First-principles data

crystal  space group  system  functional  remark  result  observed
In2O3  No. 148  under +5.4% shear between [0001] and [11-20]  BLYP+D3(BJ)  -  calculated smallest direct gap 0.929 eV  unstrained In2O3 (Ia-3): band gap = 2.6 eV
Cu3Al  Pmmn  -  DFT-LDA  -  DOS near EF (about ±0.2 eV) 0.312 states/eV per atom  -
Ge2BiSb3Te8  No. 8  -  r2SCAN meta-GGA  -  calculated bandgap 0.0 eV  -
TaTiN2  Imm2  +1% biaxial strain in the (010) plane  DFT (PBE)  -  volume per atom 11 Å³/atom  -
Yb2SO  No. 123  biaxially strained by +2% in the (001) plane  r2SCAN meta-GGA  -  strain energy Es 9.448 meV/atom; mean in-plane normal stress in the tension-positive convention 4.049 GPa  -
MoTi  No. 221  -  rSCAN  doubtful: it includes the strain energy of another functional's geometry  energy relative to the Cmmm phase 65.43 meV/atom  -
ordered MoS0.5Te1.5  No. 44  biaxially strained by -0.5% in the (010) plane  HSE06 hybrid DFT  -  calculated smallest direct gap 1.047 eV  -
Ni2Fe3  No. 123  -  DFT (PBE)  -  DOS near EF (about ±0.2 eV) 0.640 states/eV per atom; spin polarisation near the Fermi level -26.58 %; largest atomic spin magnetic moment 2.541 Bohr magnetons  Fe0.6Ni0.4 (alloy, Fm-3m): ordered moment = 2.44 μB (polycrystal, for Fe, 298 K, disordered, neutron scattering)
CuSeO4  No. 63  -  SevenNet-0 (machine-learned potential)  -  volume per atom 13 Å³/atom  -
WGeSi  No. 107  uniaxially strained by -3.6% along [110]  DFT (PBE)  -  DOS near EF (about ±0.2 eV) 0.205 states/eV per atom; average Fermi velocity 4.752 10⁵ m/s; strain energy Es 25.91 meV/atom; uniaxial stress σ (positive in tension) -16.11 GPa  -
Cd6S5Se  No. 156  -  PET-MAD-S 1.6 (machine-learned potential)  without LO-TO splitting  highest optical phonon frequency at Γ 298 cm-1  -
Sc2S3  No. 12  -  DFT (PBE)  -  smallest first-neighbour distance of sulfur 2.556 Å; longest S–neighbour distance in the first coordination sphere 2.647 Å  -
WSe2  -  2D sheet  Stillinger-Weber (force field)  -  frequency of the lowest Γ-point optical mode (negative values denote imaginary frequencies) 173.6 cm-1  -
AuCl  No. 138  -  MACE-MPA-0+D3(BJ) (machine-learned potential)  -  volume per atom 26 Å³/atom  -
TaNiGeSi  Pm  -  PET-OMat-S (machine-learned potential)  -  heat of formation -0.2 eV/atom  -
zincblende Si0.5Ge0.5  -  -  GFN1-xTB (tight binding)  -  vL (polycrystal) 5.974 km s⁻¹; transverse sound velocity vt of the polycrystalline aggregate 3.302 km s⁻¹; θD from the mean sound velocity 384.4 K  -
TaHg3  Pm-3m  -  DFT (PBE)  -  Voigt–Reuss–Hill shear modulus 39.57 GPa; Young's modulus (Voigt–Reuss–Hill average) 106.0 GPa; elastic stiffness constant C11 146.9 GPa; elastic stiffness constant C12 91.78 GPa; elastic stiffness constant C44 50.43 GPa; VRH Poisson's ratio 0.340  -
LiLa2RuO6  P21/c  -2.25% biaxial strain in the (010) plane  vdW-DF2  -  total magnetic moment per atom 0.3 μB/atom  -
vacancy-ordered double perovskite TiCs2Cl6  -  -  LAK  doubtful: it includes the strain energy of another functional's geometry  heat of formation -2.2 eV/atom  formation enthalpy = -1797 kJ/mol
ordered Mg0.5Zn0.5O  No. 166  -  r²SCAN+D4  -  volume per atom 9 Å³/atom  -
MoHfSe3Te  No. 156  -  optB88-vdW  -  DOS near EF (about ±0.2 eV) 0.308 states/eV per atom  -
YGaAl2N4  P-42m  -  DFT (PBE)  -  calculated smallest direct gap 2.390 eV  -
BiGd8Sb5  No. 82  -  PBE+U  -  volume per atom 30 Å³/atom  -
SnSi2Ge3  No. 156  uniaxially strained by -0.5% along [1-100]  DFT (PBEsol)  -  lattice parameter along the a axis 4.045 Å; cell parameter along the c axis 9.954 Å; ρ_calc 4.609 g/cm³; average nearest-neighbor distance 2.433 Å; smallest first-neighbour distance of germanium 2.399 Å; longest Ge–neighbour distance in the first coordination sphere 2.637 Å  -
TiW2Ta2C5  No. 139  -  DFT (PBEsol)  -  volume per atom 10 Å³/atom  -
Mo4W2NbHf  No. 123  -  AM05  -  DOS near EF (about ±0.2 eV) 0.583 states/eV per atom  -
NiCo2Fe  No. 123  uniaxially strained by +1% along [100]  RPBE  -  DOS near EF (about ±0.2 eV) 0.861 states/eV per atom; spin polarisation near the Fermi level -58.29 %; largest atomic spin magnetic moment 2.539 Bohr magnetons  -
ordered Si0.5Ge0.5O2  No. 216  -  DFT (PBE)  doubtful  lattice parameter along the a axis 7.779 Å  -
GeSi3C3Sn  Pm  -  DFT (PBE)  -  heat of formation 0.3 eV/atom  -
CdHgTe2  P3m1  +1% biaxial strain in the (0001) plane  DFT (PBEsol)  -  εzz (z normal to the (0001) plane) -0.751 %  -
WO2Se  No. 123  -  PET-OMat-S (machine-learned potential)  -  frequency of the lowest Γ-point optical mode (negative values denote imaginary frequencies) -188.5 cm-1  -
InB5N6  No. 189  -  PBE+D3(BJ)  -  ρ_calc 3.482 g/cm³; average nearest-neighbor distance 1.518 Å; lattice parameter along the a axis 4.651 Å; cell parameter along the c axis 6.439 Å; ⟨dNN⟩ (In site, 3-fold coordination) 1.940 Å  -